Simulation summary

Task: estimate the PBEsol result for intermetallic Rh4PdAl5(110) in P4/mmm (8.3 Å film).
Answer: electronic density of states near the Fermi level (within about 0.2 eV) 0.472 states/eV per atom

Task: estimate the mBEEF result for intermetallic NbPd2(100) in I4/mmm (5.0 Å film).
Answer: electronic density of states near the Fermi level (within about 0.2 eV) 0.609 states/eV per atom

Q: What does HSE06 give for the magnesium yttrium rhodium antimonide MgYRh4Sb2 in R-3m?
A: The electronic density of states near the Fermi level (within about 0.2 eV) is 0.392 states/eV per atom.

Q: What does HSE06 give for intermetallic NiAu5In4 in C2/m?
A: The electronic density of states near the Fermi level (within about 0.2 eV) is 0.354 states/eV per atom.

Q: What does HSE06 give for intermetallic IrAg2Zn8(001) in Immm (11.4 Å film) (remark: doubtful)?
A: The electronic density of states near the Fermi level (within about 0.2 eV) is 0.273 states/eV per atom.

Task: estimate the PBEsol result for intermetallic Ag7Cu(100) in Cmmm (7.8 Å film).
Answer: electronic density of states near the Fermi level (within about 0.2 eV) 0.272 states/eV per atom

Task: estimate the optB88-vdW result for a (100)-oriented surface of hafnium titanium nitride Hf5TiN5 in C2/m (14.1 Å film).
Answer: electronic density of states near the Fermi level (within about 0.2 eV) 0.453 states/eV per atom

Q: What does rev-vdW-DF2 give for intermetallic WRhPtNi(100) in I-4m2 (3.8 Å film)?
A: The electronic density of states near the Fermi level (within about 0.2 eV) is 1.180 states/eV per atom.

Q: What does WC give for Nb2CuSi2 in Immm?
A: The electronic density of states near the Fermi level (within about 0.2 eV) is 0.456 states/eV per atom.

Q: What does HSE06 give for a (100)-oriented surface of tantalum tungsten carbide Ta4WC5 in C2/m (18.0 Å film)?
A: The electronic density of states near the Fermi level (within about 0.2 eV) is 0.255 states/eV per atom.

Task: estimate the PBEsol result for intermetallic Pd13Sn2(010) in P-1 (11.9 Å film).
Answer: electronic density of states near the Fermi level (within about 0.2 eV) 1.086 states/eV per atom

Q: What does PBEsol give for intermetallic CaRuGa2 in R-3m?
A: The electronic density of states near the Fermi level (within about 0.2 eV) is 0.443 states/eV per atom, the Fermi velocity averaged over the Fermi surface is 5.529 10⁵ m/s, the GH is 33.16 GPa, the polycrystalline Young's modulus (Hill) is 86.88 GPa, the elastic constant C11 is 178.5 GPa and the elastic constant C12 is 75.55 GPa.

Task: estimate the AM05 result for intermetallic Ba2AuCu in Amm2.
Answer: electronic density of states near the Fermi level (within about 0.2 eV) 0.691 states/eV per atom and Fermi velocity averaged over the Fermi surface 4.493 10⁵ m/s

Task: estimate the HSE06 result for the (101) surface of W4Rh5Zn in P4/mmm (10.9 Å film).
Answer: electronic density of states near the Fermi level (within about 0.2 eV) 0.536 states/eV per atom

Task: estimate the HSE06 result for intermetallic PdAu2Sn6(100) in C2/m (10.1 Å film) (remark: doubtful).
Answer: electronic density of states near the Fermi level (within about 0.2 eV) 0.461 states/eV per atom

Task: estimate the PBEsol result for intermetallic LaIr2PdAl4(10-10) in R-3m (6.1 Å film).
Answer: electronic density of states near the Fermi level (within about 0.2 eV) 0.585 states/eV per atom

Q: What does PBEsol give for the (010) surface of Co4Al5Si in C2/m (5.9 Å film)?
A: The electronic density of states near the Fermi level (within about 0.2 eV) is 0.711 states/eV per atom.

Q: What does r2SCAN give for a sheet of SnAsSe3 in P63mc (2 layers)?
A: The electronic density of states near the Fermi level (within about 0.2 eV) is 0.509 states/eV per atom.

Task: estimate the HSE06 result for MgTiNi in P4/nmm.
Answer: electronic density of states near the Fermi level (within about 0.2 eV) 0.577 states/eV per atom

Task: estimate the r2SCAN result for a (100)-oriented surface of strontium magnesium palladium silicide SrMgPdSi2 in I-4m2 (4.2 Å film) (remark: doubtful).
Answer: electronic density of states near the Fermi level (within about 0.2 eV) 0.505 states/eV per atom

Q: What does PBEsol give for intermetallic Y3Ru2Au(110) in P4/mmm (4.8 Å film) (remark: doubtful)?
A: The electronic density of states near the Fermi level (within about 0.2 eV) is 0.712 states/eV per atom.

Q: What does PBEsol give for intermetallic BaMn2Bi2(101) in I4/mmm (12.9 Å film) (remark: not the ground state)?
A: The electronic density of states near the Fermi level (within about 0.2 eV) is 0.597 states/eV per atom, the spin polarization around the Fermi energy is 55.39 % and the largest single-site spin moment (m_max) is 3.191 μB.

Q: What does HISS give for the (001) surface of Ti2Nb in I4/mmm (4.4 Å film)?
A: The electronic density of states near the Fermi level (within about 0.2 eV) is 1.161 states/eV per atom.

Q: What does v2-sregTM give for intermetallic Ca3Y in P4/nmm?
A: The electronic density of states near the Fermi level (within about 0.2 eV) is 1.366 states/eV per atom.